Pb at the Σ9 symmetric tilt grain boundary with [1-10] tilt axis and (221) habit plane in fcc Al (1 solute atom per 0.96 nm²) was studied in DFT-r2SCAN (remark: only its sign was checked against measurements), where its Rice-Wang change in work of separation per solute atom, solute left in its as-cleaved position (negative if embrittling) equals -1.17 eV and its solute-induced change in work of separation, without solute migration to a more stable surface site equals -0.20 J/m2.